rev-vdW-DF2 predicts that the band of the rock of NH2 bonded to Si (mixed with the rock of CH2 bonded to C and N; rock of CH3 bonded to C; the 3rd highest in wavenumber of 3 such; one mode per cell) at the reacting site after the step N-H* + Hf(NEtMe)4 → N-Hf(NEtMe)3* + HNEtMe on β-Si3N4(0001) with 6.0 NH2 and 6.0 NH per nm² (1.5 nm² cell) (remark: such values missed their lab check in r2SCAN+rVV10; the product may have lower forms) has a harmonic wavenumber of 781 cm-1.

r²SCAN on r²SCAN+rVV10 geometries gives a Hf atom (in Cl3Hf; bonded to 3 Cl, and to 2 F and O of the surface) of reacted HfCl4 (split into Cl3Hf (on F, O and Zn) and Cl (on Zn)) on fluorinated wurtzite ZnO(10-10), with 11.9 F per nm² (coverage 0.75 per nm²) (remark: the surface is metastable, as it has a lower form; other products may be lower) a Bader charge of Hf (ground state) of 2.57 e.

HSE06 on r²SCAN geometries gives an O atom (bonded to 1 In, 1 Ga and 2 Zn; 3.20 Å from the defect) at an O vacancy (charge 0; the missing O was bonded to 2 In, 1 Ga and 1 Zn; nearest metals Ga at 1.4 Å, In at 2.0 Å, Zn at 2.5 Å, In at 2.7 Å and Zn at 3.2 Å) in am-InGaZnO4 (remark: such values missed their lab check; a learned potential made the glass) a quadrupole coupling C_Q of ¹⁷O of -3.53 MHz.

scalar-relativistic Hartree-Fock gives a pair of neutral Mo and Lu atoms in vacuum (lowest electronic state found, head-on collision, by centre-of-mass energy) (remark: not checked against measurements) a distance of closest approach (at 3 eV) of 2.114 Å, a distance of closest approach (at 10 eV) of 1.717 Å, a distance of closest approach (at 30 eV) of 1.445 Å, a distance of closest approach (at 100 eV) of 1.165 Å, a distance of closest approach (at 300 eV) of 0.933 Å and a distance of closest approach (at 1000 eV) of 0.700 Å.

PBE0-D3(BJ)//ωB97X-D3(BJ) predicts that the gas-phase dissociative electron attachment e⁻ + AlMe2(OtBu) → AlMe2 + OtBu⁻ (remark: not checked against measurements) has a thermochemical threshold energy at 0 K of 3.15 eV.

HSE06 gives N replacing C in the Ti3AlC(001)/m-HfO2(001)/Ti3AlC(001) MIM stack (2.1 Å inside the electrode from interface 1, at a site bonded to 6 Ti, 7.5×10¹³ per cm²) (remark: one site in one model; run without spin; only its sign was checked against measurements) a shift of the electron barrier (positive if the effective work function rises) of 0.00 eV.

CCSD(T)//ωB97X-D3(BJ) predicts that the gas-phase dissociative electron attachment e⁻ + SnMe3(OH) → SnMe3 + OH⁻ (remark: not checked against measurements) has a thermochemical threshold energy at 0 K of 2.38 eV.

scalar-relativistic Hartree-Fock predicts that an isolated pair of neutral Na and K atoms (lowest electronic state found, head-on collision, by centre-of-mass energy) (remark: not checked against measurements) has a distance of closest approach (at 1 eV) of 2.477 Å, a distance of closest approach (at 3 eV) of 1.955 Å, a distance of closest approach (at 10 eV) of 1.538 Å, a distance of closest approach (at 30 eV) of 1.223 Å, a distance of closest approach (at 100 eV) of 0.862 Å and a distance of closest approach (at 300 eV) of 0.610 Å.

ωB97M-V without VV10//ωB97X-D3(BJ) gives gaseous LuOCl (name: chlorooxolutetium) a dipole moment of 7.50 D.

r2SCAN predicts that the 12 O atoms (those within 4 Å of the defect) at an O vacancy (charge 0; the missing O was bonded to 3 Ga; nearest metals Ga at 1.5 Å, Ga at 1.8 Å, Ga at 2.1 Å, Ga at 3.2 Å and Ga at 3.5 Å) in amorphous In-Ga mixed oxide with a molar In-to-Ga ratio of 1:5 (remark: not checked against measurements; a learned potential made the glass) has a mean initial-state O 1s binding-energy shift (relative to the same atoms without the defect) of 0.01 eV.

optB88-vdW//rev-vdW-DF2 predicts that Mo(NH3)Cl on Mo/N-terminated β-Mo2N(001) (remark: the same calculation in rev-vdW-DF2 missed its lab check) has a formation energy (against Mo(s), HCl(g), NH3(g) and H2(g)) of -1.66 eV.

harmonic transition-state theory on RPBE//rev-vdW-DF2 predicts that I atom transfer from adsorbed SiI2OCH3 to the Si-terminated NbSi2(10-12) surface, leaving SiIOCH3* has a log10 of the forward rate constant in s⁻¹ (200 °C) of 10.5, a log10 of the forward rate constant in s⁻¹ (300 °C) of 10.8 and a log10 of the forward rate constant in s⁻¹ (400 °C) of 11.1.

one-shot HSE06 on r²SCAN+rVV10 orbitals and geometries predicts that a slab model of the monoclinic HfO2 (110) surface (P21/c, free-standing, 8 cation layers) (with 1 × (O replaced by NH) on each face per 38 Å² cell) (remark: not checked against measurements; sensitive to the arrangement of H) has a change in ionisation energy from the bare film (from the bulk band edge, mean of both faces) of -0.29 eV.

transition-state theory on r²SCAN+rVV10 with PBEsol's prefactor predicts that an individual Ir adatom on the (110) face of iridium (remark: this method missed its lab check on barriers; the program warned about an electronic state; the slab's magnetism may be an artefact; the prefactor is assumed, and may be tenfold off) has a rate per path of exchange with a surface atom (25 °C) of 4.4e-05 s⁻¹, a rate per path of exchange with a surface atom (100 °C) of 0.085 s⁻¹, a rate per path of exchange with a surface atom (250 °C) of 480 s⁻¹ and a rate per path of exchange with a surface atom (400 °C) of 57000 s⁻¹.

CCSD(T) with measured sublimation enthalpies predicts that the reaction MoCl4(gas) + 2/3 Al(CH3)3(gas) ⟶ Mo(solid) + 2/3 AlCl3(gas) + 2 CH3Cl(gas) has a reaction enthalpy at 298 K of -2.11 eV.

rev-vdW-DF2 gives MoOI4* → MoOI3* + I* on the Si-terminated tetragonal MoSi2(112) surface a Mo-I distance in the transition state (breaking bond) of 3.51 Å, a magnitude of the transition state's imaginary frequency (rigid slab) of 39 cm-1, a net Bader charge on the adsorbate in the transition state of -1.75 e and a zero-point correction to the forward barrier of 0.00 eV.